{"compound": "WTiSiGe3", "space_group": "Amm2", "method": "DFT (PBEsol)", "calculated electronic band gap [eV]": 0.00}